## In₃Ga₃Al₂N₈ (P3m1, trigonal), neutral Va_{Ga} (site 3 of 3), supercell of 48 atoms
DFT (PBE) results
remark: doubtful: the moment doesn't fit the electron count, so bands are partly filled on this k-mesh
M_tot per cell: 2.81 Bohr magnetons
largest atomic spin magnetic moment: 0.459 Bohr magnetons

## TaWS₄ (P6̄m2, hexagonal), neutral Va_{W}, supercell of 24 atoms
rev-vdW-DF2 results
density of states within about 0.4 eV of the Fermi energy: 0.646 states/eV per atom

## ZnSnO₃ (C2/m, monoclinic)
DFT (PBEsol) results
lattice parameter a: 12.85 Å
b lattice parameter: 3.234 Å
c-axis length: 6.060 Å
ρ: 6.309 g cm⁻³
mean nearest-neighbour (NN) spacing: 1.957 Å
angle β between the conventional lattice vectors a and c: 104.0 deg

## α-MoSi2 (I4/mmm), (001) surface, 15.6 Å film
DFT (PBEsol) results
work function φ: 4.49 eV
expt.: MoSi2 (I4/mmm): work function = 4.73 eV

## Pt₂CdZn (P4/mmm, tetragonal), (110) surface, 4.1 Å thin film
DFT (r2SCAN) results
surface energy: 1.49 J/m^2

## NiAl (R-3m), Li substituting for Ni, 1 in 16
DFT (r2SCAN) results
energy of substitution: 0.86 eV

## In3P2As (Imm2)
PBE0 results
theoretical smallest direct gap: 1.593 eV

## In4GaAs5 (Imm2), (100) surface, 8.6 Å film
DFT (PBE) results
VBM depth below vacuum: 4.91 eV

## Tl₃AsSe₃ (R3m, rhombohedral), neutral Va_{As}, supercell of 28 atoms
DFT (r2SCAN) results
mean outward relaxation of the nearest neighbours around the defect: -0.731 Å
maximum change in position of a host atom: 2.109 Å

## Mn₂Fe₂Co (Cm, monoclinic), (010) surface, 3.6 Å thin film
DFT (r2SCAN) results
density of states within about 0.2 eV of the Fermi energy: 0.637 states/eV per atom
spin polarisation of the electronic states near the Fermi level: -49.20 %
largest atomic spin magnetic moment: 3.779 Bohr magnetons

## NaCl-type ScAs, neutral Cuᵢ, supercell of 32 atoms, under scandium-rich conditions
PET-OMat-S (machine-learned potential) results
ΔE_f: 0.84 eV

## HfTiN (Pmn2₁, orthorhombic), (100) surface, 6.3 Å thin film
BLYP results
remark: doubtful: it includes the strain energy of another functional's geometry
surface energy: 2.02 J/m^2

## K₂ClBr (R3̄m, rhombohedral), (101̄0) surface, 7.6 Å thin film
HSE06@PBE results
conduction band minimum below the vacuum level: 2.17 eV

## GeBiTe2 (P2/m)
DFT (PBEsol) results
density of states within about 0.2 eV of the Fermi energy: 0.498 states/eV per atom
avg. Fermi velocity v_F: 7.818 10⁵ m/s

## GeSi₂N₄ (Pm, monoclinic)
HSE06@PBE results
theoretical largest E_g near the Fermi energy: 5.192 eV
theoretical ε(lowest unoccupied) − ε(highest occupied): 5.192 eV

## Hg₂SeTe (P3m1, trigonal), (112̄0) surface, 9.1 Å thin film
DFT-LDA results
VBM depth below vacuum: 5.51 eV

## HfTi₂Nb₃N₆ (Pmm2, orthorhombic)
DFT (r2SCAN) results
atomic volume: 10.5 Å³/atom

## hcp Re (P6₃/mmc, hexagonal), (112̄0) surface, 11.0 Å thin film
EAM (force field) results
surface energy: 2.94 J/m^2

## Zn4S3Se (P3m1), P substituting for S (site 1 of 3), 1 in 12
DFT-LDA results
theoretical largest E_g near the Fermi energy: 1.623 eV
theoretical ε(lowest unoccupied) − ε(highest occupied): 0.000 eV

## Ta₃Ge₅Si (C2, monoclinic), (001) surface, 13.5 Å thin film
DFT (r2SCAN) results
remark: doubtful: it includes the strain energy of another functional's geometry
surface energy: 1.84 J/m^2

## InGaAl2O6 (R3), Sn substituting for Ga, 1 in 4
PET-OMat-S (machine-learned potential) results
energy of substitution: 1.98 eV

## Mg₆CuSb (Amm2, orthorhombic), In_{Mg} (next to 10 Mg and 2 Sb), doped with 4.17% indium
DFT (r2SCAN) results
lattice parameter a: 4.921 Å
b lattice parameter: 6.206 Å
c-axis length: 11.15 Å
doped-site bond distance d_avg, averaged over the 12 nearest neighbours: 3.126 Å
per-atom volume change ΔV/V_0: 0.045 %

## Zr₂TiSi₃O₁₂ (P2, monoclinic)
DFT-LDA results
electron effective mass m*: 1.90 m_e

## LaIr₂As₂ (P4/nmm, tetragonal), (100) surface, 4.3 Å thin film
PW91 results
remark: doubtful: it includes the strain energy of another functional's geometry
surface energy: 0.92 J/m^2